Simulation summary

## model 4 of the SiO2/Si(001) interface, Si atom (bonded to 4 O at 1.58 to 1.83 Å; 0.0 Å from the defect's centre; 4.3 Å into the amorphous SiO2 from the interface) at a Si dangling bond (backed by three O) (charge +1; 4.3 Å into the amorphous SiO2 from the interface) in a stack
HSE results
remark: one small model of the interface
ground-state intrinsic atomic orbital charge q_IAO of Si: 1.85 e

## SiO2 on the polar faces of 4H-SiC, Si atom (bonded to 1 H at 1.46 Å and 3 C at 1.88 to 1.90 Å; 0.8 Å into the 4H-SiC from the interface at the Si face (0001) of 4H-SiC) in a stack
HSE results
remark: one small model of the interface
ground-state intrinsic atomic orbital charge q_IAO of Si: 0.90 e

## HfO2/SiO2 on a (110)-oriented silicon substrate, Si atom (bonded to 1 O at 1.96 Å and 3 Si at 2.33 to 2.44 Å; 0.0 Å from the defect's centre; 0.5 Å into the Si from the Si/SiO2 interface at the channel's upper face) at a Si dangling bond (backed by three Si, a centre of the Pb family) (charge +1; 0.5 Å into the Si from the Si/SiO2 interface at the channel's upper face) in a stack
HSE results
remark: one small model of the interface
ground-state intrinsic atomic orbital charge q_IAO of Si: 0.32 e